DFT results

1. Ba2Ag2AsSb in P-6m2, silicon at the arsenic position (SiAs), site fraction 1/4: PBEsol substitution energy 1.43 eV